1. non-crystalline InGaZnO4 carrying 6.9 OH per nm² of surface, C atom (in C10H14InO4; bonded to H and 2 C; one of 2 alike) of the adsorbed product of the step O-H* + In(acac)3 → O-In(acac)2* + Hacac, surface coverage 0.86 nm⁻²: r2SCAN on r2SCAN+rVV10 geometries (remark: one small patch, and a learned potential made the glass; the surface is metastable, as it has a lower form; the product may have lower forms) ground-state Bader charge of C -0.04 e, Bader atomic charge q(C) in the core-hole final state, hole charge counted -1.29 e, Bader electrons gained by the adsorbate upon core-hole creation (overestimates the charge transfer) 0.13, highest minus lowest initial-state C 1s core-level shift (CLS) among like atoms 0.21 eV
2. loss of one I atom from adsorbed Hf(NH)I to the Hf/N-terminated HfN(100) surface, leaving Hf(NH)* and I*: rev-vdW-DF2 (remark: the program warned about an electronic state; close to its periodic image, so may depend on the cell's size) d_TS(Hf-I), breaking bond 4.71 Å, magnitude of the imaginary frequency at the transition state in the rigid-slab approximation 8 cm^-1, q_Bader(ads) at the TS -0.77 e, zero-point energy correction to the forward activation energy -0.01 eV